DFT results

* K3InP2 (space group No. 72): DD-r2SCANH with spin-orbit coupling DD-r²SCANH direct–fundamental gap difference Eg,dir − Eg 0.02 eV
* potassium tribromide (space group No. 62): DD-r2SCANH with spin-orbit coupling DD-r²SCANH direct–fundamental gap difference Eg,dir − Eg 0.05 eV